Computed values

compound & case & method & remark & result \\
\hline
amorphous Ni$_{50}$Zr$_{50}$ with one Ni atom replaced by Na & mean across local environments, one per site & RPBE on r2SCAN geometries & not checked against measurements; a learned potential made the glass; only 1 site gave a value; sites were chosen for an easy hop of the host's atom & E$_{bind}$ to an adjacent Ni vacancy (> 0 for attraction) 0.13 eV; barrier to jump into a neighbouring Ni vacancy 0.10 eV \\
amorphous Ni$_{50}$Ta$_{50}$ with one Ni atom replaced by Sn & mean across local environments, one per site & PBEsol on r2SCAN geometries & not checked against measurements; a learned potential made the glass; only 2 sites gave a value; sites were chosen for an easy hop of the host's atom & E$_{bind}$ to an adjacent Ni vacancy (> 0 for attraction) 0.36 eV \\